| Compound | Symmetry | Case | Theory | Remark | Result |
|---|---|---|---|---|---|
| cubic beryllium telluride | F-43m | shear plane (111), shear direction [-1-12], remaining stresses zero | r2SCAN | - | true (Cauchy) shear stress when sheared by 1.4% 0.52 GPa; true (Cauchy) shear stress when sheared by 3.5% 1.32 GPa; true (Cauchy) shear stress when sheared by 7% 2.75 GPa; true (Cauchy) shear stress when sheared by 10.5% 4.26 GPa; true (Cauchy) shear stress when sheared by 14% 5.79 GPa; true (Cauchy) shear stress when sheared by 17.5% 7.29 GPa |
| Ge_Mo in a-Mo2C | - | arithmetic mean over sites | PBEsol on r2SCAN geometries | not checked against measurements; a learned potential made the glass; sites were chosen for an easy hop of the host's atom | solute–vacancy binding energy for an adjacent Mo vacancy (positive = attraction) 0.11 eV |
| gas-phase formation of WH2(CH3)4 and AlH2(CH3) from WH(CH3)5 and AlH3 via ligand exchange | - | - | ωB97X-D3(BJ) | - | entropy change from separated reactants to the transition state on the singlet potential energy surface at 298 K and 1 bar -183.1 J/(mol K); ΔZPVE from the separated reactants to the singlet TS 21.4 kJ mol⁻¹ |
| defect complex of N_O and F near the interface of amorphous HfO2 on amorphous In2O3 | - | d_int = 2.3 Å (in a-In2O3, from interface #1) | HISS | one site in one model; includes a wider rearrangement of the stack; an unsure charge correction; its depth differs with its charge; not checked against measurements | E_bind of F (isolated-atom reference, positive = stable against loss of the atom), EF at the amorphous In2O3 VBM 2.63 eV; binding energy of F relative to a free F atom (positive if bound), Fermi level at midgap of amorphous In2O3 4.16 eV |
| atomic Cl adsorbed on Si-terminated tetragonal WSi2(112) precovered with 4.8 CH3 per nm² | - | 1.24 nm² cell | rev-vdW-DF2 | - | q_Bader(ads) -0.73 e; ΔΦ (after minus before adsorption) 0.32 eV; upper end of the adsorbate's harmonic vibrational spectrum 241 cm⁻¹ |
| an O vacancy with 2 N in place of 2 O beside it near the interface of monoclinic HfO2(001) on amorphous SiO2 | - | 0.7 Å into the monoclinic HfO2 from interface 1 | HISS | one site in one model; a metastable level in HSE06; a nearby site is lower; a lower state of another sort isn't counted; the same calculation in HSE06 missed its lab check | (+3/+2) charge transition level above the VBM of monoclinic HfO2 1.65 eV; (+2/+1) charge transition level above the VBM of monoclinic HfO2 2.79 eV |
| amorphous indium zinc oxide with an atomic In:Zn ratio of 2:1 | - | O atom (bonded to 2 In and 1 Zn at 1.97 to 2.14 Å), melt-quench model no. 6, without defects | LAK on r2SCAN geometries | such values missed their lab check; a learned potential made the glass | C_Q(¹⁷O) 2.65 MHz |
| cubic boron arsenide | - | substitutional Bi on the As site (Bi_As), dopant-favourable growth limit, (Δμ_Bi, Δμ_As) = (-0.05, 0) eV with respect to the elements | r2SCAN with HSE06 band edges | not checked against measurements | E_f(q = 0, EF = E_VBM) 2.68 eV; formation energy with the Fermi level at midgap 2.68 eV |